Calculated properties

DFT (r2SCAN) run on SrMgP₃O₂N₅ (P2₁/c) finished: modulus of rigidity (G) = 65.8 GPa, Young's modulus = 165 GPa, Poisson ratio (ν) = 0.25, mass per unit volume = 3.61 g cm⁻³, bulk modulus = 105 GPa, universal anisotropy index A^U = 0.96
DFT (r2SCAN) run on HfFe₄Ge₆ (I4̄2m) finished: modulus of rigidity (G) = 91.1 GPa, Young's modulus = 219 GPa, Poisson ratio (ν) = 0.20, mass per unit volume = 8.61 g cm⁻³, bulk modulus = 124 GPa, universal anisotropy index A^U = 0.13
DFT (r2SCAN) run on Sr₂Pd₃Zn₄Ga (P4̄m2) finished: modulus of rigidity (G) = 18.3 GPa, Young's modulus = 50.7 GPa, Poisson ratio (ν) = 0.39, mass per unit volume = 6.90 g cm⁻³, bulk modulus = 73.2 GPa, universal anisotropy index A^U = 1.7
DFT (r2SCAN) run on V6RuPd (Pm-3) finished: modulus of rigidity (G) = 105 GPa, Young's modulus = 273 GPa, Poisson ratio (ν) = 0.30, mass per unit volume = 7.90 g cm⁻³, bulk modulus = 227 GPa, universal anisotropy index A^U = 0.35
r²SCAN+rVV10 run on AgTa₂S₄ (P3m1) finished: modulus of rigidity (G) = 34.5 GPa, Young's modulus = 88.6 GPa, Poisson ratio (ν) = 0.28, mass per unit volume = 7.61 g cm⁻³, bulk modulus = 64.1 GPa, universal anisotropy index A^U = 4.0
r²SCAN+U run on BaV₁₃O₁₈ (P1̄) finished: modulus of rigidity (G) = 87.6 GPa, Young's modulus = 222 GPa, Poisson ratio (ν) = 0.27, mass per unit volume = 5.25 g cm⁻³, bulk modulus = 158 GPa, universal anisotropy index A^U = 0.41
DFT (r2SCAN) run on La3SnO6 (R-3) finished: modulus of rigidity (G) = 38.1 GPa, Young's modulus = 103 GPa, Poisson ratio (ν) = 0.35, mass per unit volume = 5.99 g cm⁻³, bulk modulus = 116 GPa, universal anisotropy index A^U = 0.30
DFT (r2SCAN) run on Mg₂Zr₃NiIr₂Al (Amm2) finished: modulus of rigidity (G) = 42.6 GPa, Young's modulus = 115 GPa, Poisson ratio (ν) = 0.35, mass per unit volume = 8.27 g cm⁻³, bulk modulus = 130 GPa, universal anisotropy index A^U = 2.5
DFT (r2SCAN) run on barium bromate (C2/c) finished: modulus of rigidity (G) = 15.4 GPa, Young's modulus = 37.3 GPa, Poisson ratio (ν) = 0.21, mass per unit volume = 3.99 g cm⁻³, bulk modulus = 17.6 GPa, universal anisotropy index A^U = 3.3
DFT (r2SCAN) run on Ca₁₂Zn₅In (Immm) finished: modulus of rigidity (G) = 15.6 GPa, Young's modulus = 39.1 GPa, Poisson ratio (ν) = 0.25, mass per unit volume = 2.74 g cm⁻³, bulk modulus = 26.2 GPa, universal anisotropy index A^U = 0.25
DFT (r2SCAN) run on LaNb2O6Cl (Pnma) finished: modulus of rigidity (G) = 63.3 GPa, Young's modulus = 160 GPa, Poisson ratio (ν) = 0.26, mass per unit volume = 5.03 g cm⁻³, bulk modulus = 111 GPa, universal anisotropy index A^U = 1.0
DFT (r2SCAN) run on Ta₅NbRu₄ (C2/m) finished: modulus of rigidity (G) = 90.4 GPa, Young's modulus = 242 GPa, Poisson ratio (ν) = 0.34, mass per unit volume = 14.5 g cm⁻³, bulk modulus = 250 GPa, universal anisotropy index A^U = 0.11
DFT (r2SCAN) run on Zr2MnFe3 (R-3m) finished: modulus of rigidity (G) = 82.2 GPa, Young's modulus = 205 GPa, Poisson ratio (ν) = 0.24, mass per unit volume = 7.41 g cm⁻³, bulk modulus = 133 GPa, universal anisotropy index A^U = 0.11
DFT (r2SCAN) run on Sc₃Ir₂Au (P4/mmm) finished: modulus of rigidity (G) = 63.7 GPa, Young's modulus = 168 GPa, Poisson ratio (ν) = 0.32, mass per unit volume = 11.3 g cm⁻³, bulk modulus = 151 GPa, universal anisotropy index A^U = 0.15
DFT (r2SCAN) run on Fe₃Pd₁₂Ga (P4/mmm) finished: modulus of rigidity (G) = 65.4 GPa, Young's modulus = 176 GPa, Poisson ratio (ν) = 0.34, mass per unit volume = 10.9 g cm⁻³, bulk modulus = 184 GPa, universal anisotropy index A^U = 0.81
DFT (r2SCAN) run on HfTiMnCo (P4mm) finished: modulus of rigidity (G) = 86.5 GPa, Young's modulus = 222 GPa, Poisson ratio (ν) = 0.28, mass per unit volume = 9.86 g cm⁻³, bulk modulus = 168 GPa, universal anisotropy index A^U = 0.49